Simulation summary

compound; space group; system; method; remark; result
KTlCl4; I41/a; -; DFT-HSE06; -; least vertical distance from the electrons' band to the next, near its edge, in HSE06, up to 5 eV 0.79 eV
Zn2GeSiP4; I-4; carriers: electrons; DFT-HSE06; -; least vertical distance from the electrons' band to the next, near its edge, in HSE06, up to 5 eV 0.27 eV
Ag2TcCl6; R-3; -; DFT-HSE06; without spin-orbit coupling; "least vertical distance from the electrons' band to the next, near its edge, in HSE06, up to 5 eV 0.07 eV; mean electron mass within the layers in HSE06 3.17 mₑ"
CuZn2GaTe4; I-42m; -; DFT-HSE06; -; least vertical distance from the electrons' band to the next, near its edge, in HSE06, up to 5 eV 0.60 eV